Simulation summary

Crystal  System  Method  Remark  Transition-state energy relative to the separated reactants [eV]
methylated a-SiO2 (SiOCH model) with 2.8 Si-CH3 and 1.4 OH per nm²  reaction O-H* + SiMe2(nBu)(NMe2) → O-SiMe2(nBu)* + HNMe2 (SiMe2(nBu)(NMe2) = butyl(dimethylamino)dimethylsilane), 1.45 nm² cell  ωB97M-V//r²SCAN+rVV10 with a CCSD(T) cluster correction  r2SCAN+rVV10 missed its lab check on barriers; one patch of a glass that a learned potential made; the slab may have a lower form  -0.53